Simulation summary

Compound & Symmetry & System & Method & Result \\
\hline
Cd2Sn2AsP3 & C2, No. 5 & temperature: 300, mass of: As, mass: 31.0 & Boltzmann equation in the hybrid HSE06, with As's mass set to 31 & relative coherence contribution to the lattice thermal conductivity at 300 K (BTE, HSE06, mass of one element modified) 0.33 %; relative contribution of four-phonon processes to the scattering of heat-carrying modes at 300 K, from the HSE06 Boltzmann transport equation with the atomic mass of one element modified 16.3 %; phonon mean free path at 50% cumulative lattice thermal conductivity at 300 K (BTE, HSE06, one element's mass changed) 328.4 nm; a-axis phonon thermal conductivity κph at T = 300 K from HSE06 Boltzmann transport with one element's mass artificially changed 17.88 W/(m·K); κph,b (300 K, HSE06 BTE, modified mass for one atomic species) 15.65 W/(m·K); c-axis κL at 300 K (HSE06, phonon BTE, one element's mass modified) 17.08 W/(m·K) \\
LuPdGa & Pnma, No. 62 & - & r²SCAN & theoretical density 10.44 g cm⁻³; energy above the lowest-energy combination of other phases -51 meV per atom; cohesion energy 4.67 eV/atom; D(EF) 0.50 per eV per atom \\
alpha-lithium gallium oxide & - & - & r²SCAN & largest principal value of the r2SCAN BTE lattice thermal conductivity tensor at 300 K 13.20 W/(m·K) \\
NdNiSb2 & P4/nmm, No. 129 & - & r²SCAN & volume 23.6 Å³ per atom \\
beta-calcium pentafluoroaluminate & - & - & r²SCAN & bulk modulus B0 69 GPa \\
BeGeN2 & Pna2_1, No. 33 & temperature: 300, carriers: holes, doping: 19 & AMSET in r2SCAN with spin-orbit coupling & AMSET-calculated hole mobility μh at 300 K 119 cm2/V·s; Seebeck coefficient calculated with AMSET at 300 K and a hole concentration of 10¹⁹ cm⁻³ 362 μV/K \\
CuPt-ordered InGaP2 & - & - & r²SCAN & total magnetic moment per atom 0.00 Bohr magnetons per atom \\
CsLuCdTe3 & Cmcm & - & HSE & theoretical band gap Eg 2.27 eV \\